Calculated properties

| Compound | Space group | Case | Theory | Remark | Lowest principal value of the elastic dipole tensor for q = +2, EF = E_VBM (positive = expansive) [eV] | P2 (principal elastic dipole components ordered P1 ≤ P2 ≤ P3, positive = expansive), q = +2, EF = E_VBM [eV] | P_max(q = +2, EF = E_VBM), largest eigenvalue of the elastic dipole tensor (positive = expansion) [eV] |
|---|---|---|---|---|---|---|---|
| wurtzite aluminium nitride | P63mc, No. 186 | zinc at an interstitial site (Zn(i)), minimum-energy geometry along the jump path | HSE06 | a rival form or path lies close; not checked against measurements | 7.5 | 9.9 | 26.8 |